## tetragonal InAuBa2O4 (P4/mmm, No. 123), V_Ba^0, 32-atom supercell, referenced to the pure elements
HSE06 results
remark: doubtful: it includes the strain energy of another functional's geometry
energy of formation: 8.09 eV

## monoclinic GaAl3In2P4As2 (C2, No. 5)
r2SCAN+SOC results
formation enthalpy: -0.54 eV per atom

## cubic calcium metasilicate perovskite
DD-RSH-CAM results
computed largest energy gap near the Fermi level: 7.318 eV
computed energy gap between occupied and unoccupied states: 7.318 eV

## rhombohedral VLa2MgO6 (R-3, No. 148), (11-20) face, 5.5 Å thick film
r2SCAN results
computed band-gap energy: 1.05 eV

## rhombohedral Mg4RbSb3 (R-3m, No. 166), V_Mg^0 (4-fold site), 32-atom simulation cell
r2SCAN results
mean outward displacement of first-shell atoms from the defect site: 0.068 angstrom
maximum change in position of a host atom: 0.268 angstrom

## hexagonal Ir3Sc5 (P6_3/mcm, No. 193), V_Sc^0 (3-fold site), supercell of 32 atoms, under scandium-rich conditions
r2SCAN results
energy of formation: 3.30 eV

## cubic MnCs2Br6 (Fm-3m, No. 225)
r2SCAN results
maximum local spin moment: 3.269 μB

## monoclinic FeC6N6H8O2 (C2/m, No. 12), S_N (next to 2 C), 1 of 12 replaced
HSE06 results
computed energy gap between occupied and unoccupied states: 1.588 eV
net spin magnetic moment per cell: 9 μB
maximum local spin moment: 3.694 μB